compound & symmetry & case & method & remark & result \\
\hline
F on the O site of an amorphous SiO2 film stacked between Pt(111) electrodes & - & 2.2 Å from the electrode's outer plane at interface 1, at a site bonded to 2 Pt + 1 Si, 9.9×10¹³ per cm² & DFT (r2SCAN) & one site in one model & number of Bader electrons that the electrode gains from the defect 0.43; length of the F atom's shortest bond, to Si 1.58 Å; Bader charge of the F atom -0.88 e \\
amorphous Si3N4 with 4.3 NH2 and 4.3 NH per nm² & - & reaction Ru(tmm)(CO)3 → Ru(tmm)(CO)2* + CO (Ru(tmm)(CO)3 = tricarbonyl(trimethylenemethane)ruthenium) at a full inhibitor layer of butanoic acid (bound by nPrCOOH + NH2* → C4H7O2* + NH3; 4.3 per nm²), 1.16 nm² cell, gas at 10 Pa & transition-state theory on rev-vdW-DF2//r2SCAN+rVV10 & not checked against measurements; from a constrained structure, not a true saddle; its edge-sharing tetrahedra may be unusually reactive; one patch of a glass that a learned potential made; the slab has a lower form; with estimated vibrations & log10 of the rate constant of the reaction from the adsorbed state in s⁻¹ (250 °C) -22.1 \\
wurtzite-type AlN with chromium substituted on 8.33% of the cation sites & - & stress-free, one quasi-random Al44Cr4N48 cell, uniform polarization reversal through the layered hexagonal structure & HSE06 on r2SCAN+rVV10 geometries & not checked against measurements; an electronic state is unsure & switching barrier 157.4 meV per formula unit \\
gas-phase dissociative electron attachment e⁻ + InMe2(iPr) → InMe(iPr)⁻ + CH3 & - & - & ωB97M-V//ωB97X-D3(BJ) & not checked against measurements & thermochemical threshold energy at 0 K 1.42 eV \\
Si3N4/Si(001) & - & mean line of the regular N atoms inside the amorphous Si3N4 in a stack & PBEsol ΔSCF on HSE06 geometries & one small model of the interface & core-level N 1s binding energy (from the valence band maximum of Si, calibrated to one measured line) 397.80 eV \\
amorphous In-Ga-Zn oxide (In:Ga:Zn = 2:2:1) & - & O atom (bonded to 1 In, 1 Ga and 1 Zn at 1.82 to 2.17 Å), defect-free, quenched sample 6 & DFT (r2SCAN) & such values missed their lab check; a learned potential made the glass & quadrupole coupling C_Q of ¹⁷O 4.50 MHz; field-gradient asymmetry η 0.65 \\
HfZrO4 & Pc & copper substituting for hafnium, polar orthorhombic phase, Hf and Zr in alternate (001) planes, charge +2, spin 3/2, about C1 symmetry, nucleus: O with 2 Hf at 2.09 to 2.14 Å, 1 O at 2.19 Å and 1 Zr at 2.19 Å, 5.66 Å from the atom with the most spin & hybrid DFT (HSE06) & a lower, rearranged state exists & net p spin on the atom (in its PAW sphere) 0.301 electrons \\
unsupported (110) nanosheet comprising 7 cationic layers of c-ZrO2 (Fm-3m) & - & bare, held to its symmetry & r2SCAN+rVV10 & not checked against measurements; keeps its phase only while its symmetry is held & spacing between cation layers 1 and 2 (counted from the surface, mean of both faces) 1.398 Å; spacing between cation layers 2 and 3 (counted from the surface, mean of both faces) 2.035 Å; spacing between cation layers 3 and 4 (counted from the surface, mean of both faces) 1.739 Å \\
Al-substituted anatase TiO2 with 2 Al on the Ti sublattice and 1 vacancy on the O sublattice per 16 f.u. & - & lowest arrangement found, stress-free, space group P2/m & HSE06 on r2SCAN+rVV10 geometries & not checked against measurements; its symmetry isn't settled & theoretical band gap 3.92 eV \\
wurtzite ZnO with Mg on 66.7% of the cation sites & - & (0001) film at -1% biaxial strain, one quasi-random Mg32Zn16O48 cell, uniform polarization reversal through the layered hexagonal structure & HSE06 on r2SCAN+rVV10 geometries & - & theoretical band gap (at the transition state) 4.48 eV \\
bare Cu(111) & - & reaction Ru(dmbd)(CO)3 → Ru(CO)3* + dmbd* (Ru(dmbd)(CO)3 = tricarbonyl(2,3-dimethylbutadiene)ruthenium) at a full inhibitor layer of butylphosphonic acid (bound by BuPO3H2 → PC4H10O3* + ½ H2; 5.4 per nm²), 1.48 nm² cell, gas at 10 Pa & transition-state theory on rev-vdW-DF2//r2SCAN+rVV10 & not checked against measurements; a surface atom is drawn up, over an unknown barrier; from a constrained structure, not a true saddle; its electronic state is in doubt; the top may be a constrained point on the way into the layer; with estimated vibrations & Arrhenius activation energy of the reaction from the adsorbed state (250 °C) 3.65 eV; log10 of the rate constant of the reaction from the adsorbed state in s⁻¹ (250 °C) -24.1; log10 of the reaction probability per collision (250 °C) -39.9 \\
gaseous CoEt(CO)3 & - & name: tricarbonyl(ethyl)cobalt & ωB97M-V//ωB97X-D3(BJ) & - & Co 3d share of the orbital emptied by vertical ionization 75 %; C 2p share of the orbital emptied by vertical ionization 10 %; O 2p share of the orbital emptied by vertical ionization 6 %; C 2s share of the orbital emptied by vertical ionization 5 %; root-mean-square radius of the orbital emptied by vertical ionization 1.3 Å \\
elementary step SiCl(CH₃)₂* + * → SiClCH₃* + CH₃* on Ir(111) & - & - & rev-vdW-DF2 & not checked against measurements & reaction energy (each species adsorbed separately) -0.31 eV \\
(101)-oriented α-cristobalite SiO2 with a single-silanol surface concentration of 4.9 × 10¹⁴ cm⁻² & - & O atom (in C3H11HfO6Ti; bonded to Ti and Hf; accepting an H bond from O) of the adsorbed product of the step Hf-O-H* + Ti(OMe)4 → Hf-O-Ti(OMe)3* + MeOH (earlier: HfCl4 binds at O-H and loses Cl as HCl, then H2O replaces the grafted group's Cl with OH, releasing HCl (three times)), coverage 0.61 per nm² & PBEsol ΔSCF on r2SCAN+rVV10 geometries & not checked against measurements; the product may have lower forms & core-level O 1s binding-energy shift (relative to O bonded to C and Ti in gaseous Ti(OMe)4) -0.77 eV \\
P42/nmc tetragonal Hf0.5Zr0.5O2, Dy on 6.25% of cation sites, compensating O vacancies on 1.56% of O sites & - & stress-free, one quasi-random Hf15Zr15Dy2O63 cell & r2SCAN+rVV10 & not checked against measurements & shortest edge of the pseudocubic cell 5.082 Å; middle edge of the pseudocubic cell 5.091 Å; longest edge of the pseudocubic cell 5.169 Å \\
gas-phase dissociative ionization e⁻ + CuCp(PMe3) → Cu(PMe3)⁺ + Cp + 2 e⁻ & - & - & PBE0-D3(BJ)//ωB97X-D3(BJ) & not checked against measurements & thermochemical threshold energy at 0 K 8.68 eV \\